- amorphous InGaZnO4, O atom (bonded to 1 In, 1 Ga and 1 Zn; 2.77 Å from the defect) at an O vacancy holding one H (charge -1; as H on metal; the missing O was bonded to 2 Ga and 1 Zn; nearest metals Ga at 1.9 Å, Zn at 2.1 Å, Ga at 2.7 Å, Ga at 3.1 Å and Zn at 3.4 Å): r2SCAN meta-GGA (remark: such values missed their lab check; a learned potential made the glass; it may ionize in a larger cell; metals trap two of the electrons, and in HSE06 such forms are almost never as stable as charge +1) quadrupole coupling C_Q of ¹⁷O 4.14 MHz, field-gradient asymmetry η 0.54